[GGA-PBE] MoCrSiGe (P2₁, monoclinic) (remark: doubtful): magnetization M = 0.35 μ_B/atom
[MACE-MPA-0 (machine-learned potential)] ScBi₃O₄Se₂ (Amm2, orthorhombic): E_form = -1.54 eV atom⁻¹
[GGA-PBEsol] Al2PAs (R3m), (11-20) surface, 7.9 Å film: E_vac − E_VBM = 5.57 eV
[MACE-MPA-0 (machine-learned potential)] PdTa₂Te₂SSe₃, atomically thin sheet: mixing enthalpy ΔH_mix with respect to PdTa₂S₃Se₃ and PdTa₂Te₃Se₃ in the same 2D structure = -0.757 meV atom⁻¹